DFT results

Compound, Symmetry, Case, Method, Remark, Result
m-HfO2, -, "Si–Ca complex (Si_{Hf}–Ca_{Hf}), charge -2, C1 symmetry, local vibrational mode: the highest of 2, mainly a stretch of O-Si", r²SCAN, the structure may be metastable in r2SCAN, fractional contribution to the kinetic energy of the mode from one oxygen atom located 1.62 Å from the defect silicon 0.75; kinetic energy distribution (KED) fraction for the Si atom in the defect 0.18; fractional contribution to the kinetic energy of the mode from one oxygen atom located 1.67 Å from the defect silicon 0.02
wurtzite GaN, -, "N–H complex (N_{i}–H_{i}), charge +1, C1 symmetry, local vibrational mode: the 7th highest of 7, in a phonon gap", r²SCAN, -, normalised kinetic energy distribution (KED) weight of the Ga atom contributing less to the mode out of 2 nearby 0.02; inclination to the c axis of the motion of the nitrogen atom in the defect 77 °
β-Si3N4, -, "H–Al complex (H_{i}–Al_{Si}), charge 0, C1 symmetry, local vibrational mode: the 2nd highest of 5, a bend or wag of H across its bond to N", r²SCAN, -, kinetic energy distribution (KED) fraction for the H atom in the defect 0.92; fractional contribution to the kinetic energy of the mode from one nitrogen atom located 1.06 Å from the defect hydrogen 0.06; inclination to the c axis of the motion of the hydrogen atom in the defect 90 °
low quartz (SiO2), -, "native O interstitial, charge 0, C1 symmetry, local vibrational mode: the 2nd highest of 2, mainly a stretch of Si-O, in a phonon gap", r²SCAN, may lie within the host's longitudinal optical band, kinetic energy distribution (KED) fraction for the O atom in the defect 0.36; kinetic energy distribution (KED) fraction for one silicon atom 1.65 Å from the defect's oxygen 0.32; fractional contribution to the kinetic energy of the mode from one oxygen atom located 1.48 Å from the defect oxygen 0.10; fractional contribution to the mode kinetic energy from a Si atom in the neighbourhood of the defect 0.06; inclination to the c axis of the motion of the oxygen atom in the defect 70 °
4H-SiC, "P6_3mc, No. 186", "C–Sc complex (C_{i}–Sc_{Si}), 4H polytype, charge -2, Cs symmetry, local vibrational mode: the 2nd highest of 3, mainly a stretch of Si-C", r²SCAN, -, kinetic energy distribution (KED) fraction for the C atom in the defect 0.38; E_kin(atom)/E_kin(mode) for one C at 1.38 Å from the defect C 0.38; fractional contribution to the mode kinetic energy from a Si atom in the neighbourhood of the defect 0.09; kinetic energy distribution (KED) fraction for one silicon atom 1.73 Å from the defect's carbon 0.09; inclination to the c axis of the motion of the carbon atom in the defect 60 °
diamond cubic Si, "Fd-3m, No. 227", "Fe–B complex (Fe_{i}–B_{Si}), charge 0, C3v symmetry, local vibrational mode: the highest of 2 found about its light atoms", r²SCAN, further local modes may be missing, kinetic energy distribution (KED) fraction for the B atom in the defect 0.85; kinetic energy distribution (KED) fraction for one silicon atom 2.08 Å from the defect's boron 0.11; angle between ⟨111⟩ and the displacement of the defect B atom 1 °
zinc-blende SiGe, -, "O–H complex (O_{i}–H_{i}), an ordered alloy, charge -1, Cs symmetry, local vibrational mode: the 6th highest of 8, mostly of atoms other than the defect's H and O", r²SCAN, -, kinetic energy distribution (KED) fraction for one silicon atom 1.60 Å from the defect's hydrogen 0.73; mode kinetic energy fraction on the larger contributor of 2 nearby Ge atoms 0.09; normalised kinetic energy distribution (KED) weight of the Ge atom contributing less to the mode out of 2 nearby 0.09
B4 ZnO, -, "Si on the Zn site, charge +2, C3v symmetry, local vibrational mode: the 2nd highest of 3, mainly a stretch of O-Si", r²SCAN, -, kinetic energy distribution (KED) fraction for the Si atom in the defect 0.45; fractional contribution to the kinetic energy of the mode from one oxygen atom located 1.67 Å from the defect silicon 0.39; fractional contribution to the mode's kinetic energy from the largest contributor of 3 oxygen atoms 1.66 Å from the defect's silicon 0.05; fractional contribution to the mode's kinetic energy from the 2nd largest contributor of 3 oxygen atoms 1.66 Å from the defect's silicon 0.05; mode kinetic energy fraction on O at 1.66 Å from the defect Si atom (3rd highest value among 3 such neighbors) 0.04; inclination to the c axis of the motion of the silicon atom in the defect 1 °
ZrHfO4, "Pc, No. 7", "H–vacancy complex (H_{i}–V_{O}), polar orthorhombic phase, Hf and Zr in alternate (001) planes, charge -2, at a 3-fold site of O, C1 symmetry, local vibrational mode: the highest of 2", r²SCAN, -, kinetic energy distribution (KED) fraction for the H atom in the defect 0.99
β-Ga2O3, "C2/m, No. 12", "O–H complex (O_{i}–H_{i}), charge -1, C1 but nearly Cs symmetry, local vibrational mode: the 3rd highest of 5, a bend or wag of H across its bond to O", r²SCAN, -, kinetic energy distribution (KED) fraction for the H atom in the defect 0.95; kinetic energy distribution (KED) fraction for the O atom in the defect 0.03
bixbyite In2O3, "Ia-3, No. 206", "vacancy–C complex (V_{O}–C_{O}), charge 0, C1 symmetry, local vibrational mode: the only one found about its light atoms", r²SCAN, "the defect has a further local mode, which wasn't calculated", kinetic energy distribution (KED) fraction for the C atom in the defect 0.92; fractional contribution to the kinetic energy of the mode from one indium atom located 2.11 Å from the defect carbon 0.02; angle between ⟨100⟩ and the displacement of the defect C atom 22 °
cubic Y2O3, Ia-3, "Ge on Y's site next to N on O's site, charge +4, C1 symmetry, local vibrational mode: the 2nd highest of 4 found about its light atoms, an asymmetric O-N-O stretch", r²SCAN, -, fractional contribution to the mode kinetic energy from an O atom in the neighbourhood of the defect 0.32; kinetic energy distribution (KED) fraction for the N atom in the defect 0.30; fractional contribution to the kinetic energy of the mode from one oxygen atom located 1.45 Å from the defect nitrogen 0.14; fractional contribution to the kinetic energy of the mode from one oxygen atom located 1.48 Å from the defect nitrogen 0.06; kinetic energy distribution (KED) fraction for one germanium atom 1.89 Å from the defect's nitrogen 0.06; angle between ⟨100⟩ and the displacement of the defect N atom 23 °